With PBE, we obtain for TiSiO<sub>4</sub> (#65) (-0.75% biaxial strain in the (010) plane) an atomic volume of 9.3 Å3/atom.

Calculations on TiWO<sub>5</sub> (#38) with SevenNet-0 (machine-learned potential) yield an atomic volume of 13.4 Å3/atom.